Computed values

[DFT-HSE06] Sc4HfAg (P4/mmm): calculated band gap = 0.00 eV
[DFT-HSE06] WRu2Zn (Fm-3m), 10 GPa: calculated band gap = 0.00 eV
[DFT-r2SCAN] ScTaC2 (R-3m), lattice parameters set to YTaC2 values: calculated band gap = 0.00 eV
[PBEsol+D3(BJ)] Sr2Ca2Zn2BiAs3 (Cm): calculated band gap = 0.30 eV
[DFT-r2SCAN] HgZn4Te5 (I-4m2), 6 GPa: calculated band gap = 1.56 eV
[HISS+SOC] SrSF6 (C2), lattice parameters set to BaSF6 values: calculated band gap = 7.22 eV
[DD-RSH-CAM] Ruddlesden-Popper Ba2SnO4 (I4/mmm), +0.8% biaxial strain in the (001) plane: calculated band gap = 5.65 eV
[M06-HF] BiP3S6 (P21/m): calculated band gap = 4.92 eV